Computed values

r²SCAN+rVV10 run on Ti₂VTeSe₄ (space group P3) finished: atomic volume = 21.8 Å^3/atom
r2SCAN run on Gd₃In₅O₁₂ (gadolinium indium oxide) (space group P31m) finished: atomic volume = 14.1 Å^3/atom
PBEsol run on Nb-V-Au-Hg compound Nb₂V₁₀Au₃Hg (space group Pmmm) finished: atomic volume = 14.7 Å^3/atom
r²SCAN+U+rVV10 run on TiCO₃ (space group R3̄c) finished: atomic volume = 10.3 Å^3/atom
r²SCAN+rVV10 run on ilmenite-type TiSnO₃ finished: atomic volume = 15.2 Å^3/atom
r²SCAN+rVV10 run on Hf₂PS₂ (space group P6₃/mmc) finished: atomic volume = 20.7 Å^3/atom
r²SCAN+rVV10 run on Co₂Sb₂Se₅ (space group P2₁/m) finished: atomic volume = 22.2 Å^3/atom
r2SCAN run on VC₇S₂ (space group P3) finished: atomic volume = 12.5 Å^3/atom
r2SCAN run on Y₃InN₄ (yttrium indium nitride) (space group Cmcm) finished: atomic volume = 14.7 Å^3/atom
r2SCAN run on Sr₄CaSi₂ (strontium calcium silicide) (space group Pnma) finished: atomic volume = 34.6 Å^3/atom
r2SCAN run on Ca-Y-Zn compound CaY₄Zn₅ (space group P4/mmm) finished: atomic volume = 23.0 Å^3/atom
r2SCAN run on SrTiO (space group P-1), no spin finished: atomic volume = 17.3 Å^3/atom
r2SCAN run on SnSi₅ (tin silicide) (space group P3m1) finished: atomic volume = 21.5 Å^3/atom
r²SCAN+rVV10 run on Sc₂SbS₅ (space group C2/m) finished: atomic volume = 23.1 Å^3/atom
r²SCAN+rVV10 run on CdAlSbSe (space group R3m) finished: atomic volume = 28.6 Å^3/atom
r2SCAN run on CuCrSnSe4 (space group Imma) finished: atomic volume = 22.1 Å^3/atom
r²SCAN+rVV10 run on PtZrIrS₅ (platinum zirconium iridium sulfide) (space group P2/m) finished: atomic volume = 19.5 Å^3/atom
r²SCAN+rVV10 run on Al₂GeSb₂ (space group P2₁) finished: atomic volume = 27.9 Å^3/atom
r2SCAN run on SrZnTe2 (space group P3m1) finished: atomic volume = 34.0 Å^3/atom
r2SCAN run on MnFeAs₂ (manganese iron arsenide) (space group Pmc2₁) finished: atomic volume = 15.2 Å^3/atom
r²SCAN+rVV10 run on Y₂ZrN₂S₂ (space group C2/m) finished: atomic volume = 18.4 Å^3/atom
r2SCAN run on Mo₂GaB₂ (molybdenum gallium boride) (space group Cmmm) finished: atomic volume = 11.1 Å^3/atom
r²SCAN+rVV10 run on La₅Sb₄P (space group I4/mmm) finished: atomic volume = 37.2 Å^3/atom
r²SCAN+rVV10 run on Y2Cu2MgS5 (space group C2/m) finished: atomic volume = 18.3 Å^3/atom
r²SCAN+rVV10 run on TeS₂ (space group Ama2), NSP calculation finished: atomic volume = 29.9 Å^3/atom
r2SCAN run on Fe3AlIr2O9 (space group P63/mcm) finished: atomic volume = 10.6 Å^3/atom
r²SCAN+rVV10 run on YPtTiTe₅ (yttrium platinum titanium telluride) (space group P4/nmm) finished: atomic volume = 26.4 Å^3/atom
r²SCAN+rVV10 run on ArSe2 (space group P21) finished: atomic volume = 31.2 Å^3/atom
r2SCAN run on InWN3 (space group R-3) finished: atomic volume = 12.1 Å^3/atom
r2SCAN run on CoMnFeCrN4 (space group Pc) finished: atomic volume = 10.8 Å^3/atom
r²SCAN+U+rVV10 run on Tl₄Cu₉O₈ (thallium copper oxide) (space group C2/m) finished: atomic volume = 15.4 Å^3/atom
r2SCAN run on CuAl₂S₄ (copper aluminum sulfide) (space group Fd3̄m) finished: atomic volume = 17.3 Å^3/atom